DFT results

DFT-r2SCAN run on La6CoPd2 (space group P21/c) finished: ωp = 1.70 eV, rms Fermi velocity ⟨v_F²⟩^(1/2) = 1.81 ×10⁵ m/s, ρλ = 33.8 ×10⁻¹⁶ Ω m², smallest principal plasma frequency = 1.53 eV, largest principal value of ωp = 1.86 eV, ρλ product along the best axis = 28.5 ×10⁻¹⁶ Ω m²
DFT-r2SCAN run on WH (space group P63/mmc, no. 194) finished: ωp = 5.16 eV, rms Fermi velocity ⟨v_F²⟩^(1/2) = 5.54 ×10⁵ m/s, ρλ = 10.6 ×10⁻¹⁶ Ω m², smallest principal plasma frequency = 3.64 eV, largest principal value of ωp = 7.31 eV, ρλ product along the best axis = 5.60 ×10⁻¹⁶ Ω m²
DFT-r2SCAN run on LaY4S6 (space group Cmcm) finished: ωp = 3.27 eV, rms Fermi velocity ⟨v_F²⟩^(1/2) = 5.46 ×10⁵ m/s, ρλ = 26.5 ×10⁻¹⁶ Ω m², smallest principal plasma frequency = 1.31 eV, largest principal value of ωp = 3.98 eV, ρλ product along the best axis = 18.4 ×10⁻¹⁶ Ω m²
DFT-r2SCAN run on SrMg2Ga (space group P4/nmm, no. 129) finished: ωp = 3.84 eV, rms Fermi velocity ⟨v_F²⟩^(1/2) = 5.76 ×10⁵ m/s, ρλ = 20.7 ×10⁻¹⁶ Ω m², smallest principal plasma frequency = 1.92 eV, largest principal value of ωp = 4.51 eV, ρλ product along the best axis = 15.3 ×10⁻¹⁶ Ω m²
DFT-r2SCAN run on CaGdPt2 (space group P4/mmm, no. 123) finished: ωp = 5.40 eV, rms Fermi velocity ⟨v_F²⟩^(1/2) = 7.96 ×10⁵ m/s, ρλ = 14.4 ×10⁻¹⁶ Ω m², smallest principal plasma frequency = 4.79 eV, largest principal value of ωp = 5.69 eV, ρλ product along the best axis = 13.0 ×10⁻¹⁶ Ω m²
DFT-r2SCAN run on Ag2SnAsS4 (space group P1, no. 1) finished: ωp = 2.12 eV, rms Fermi velocity ⟨v_F²⟩^(1/2) = 2.53 ×10⁵ m/s, ρλ = 28.9 ×10⁻¹⁶ Ω m², smallest principal plasma frequency = 1.55 eV, largest principal value of ωp = 2.47 eV, ρλ product along the best axis = 21.1 ×10⁻¹⁶ Ω m²
DFT-r2SCAN run on Mg2CuZn2 (space group Pmmn, no. 59) finished: ωp = 6.61 eV, rms Fermi velocity ⟨v_F²⟩^(1/2) = 9.88 ×10⁵ m/s, ρλ = 11.8 ×10⁻¹⁶ Ω m², smallest principal plasma frequency = 5.85 eV, largest principal value of ωp = 7.57 eV, ρλ product along the best axis = 9.26 ×10⁻¹⁶ Ω m²
DFT-r2SCAN run on Ni2SnAs (space group Pmmn) finished: ωp = 5.65 eV, rms Fermi velocity ⟨v_F²⟩^(1/2) = 5.26 ×10⁵ m/s, ρλ = 9.76 ×10⁻¹⁶ Ω m², smallest principal plasma frequency = 5.10 eV, largest principal value of ωp = 6.32 eV, ρλ product along the best axis = 8.02 ×10⁻¹⁶ Ω m²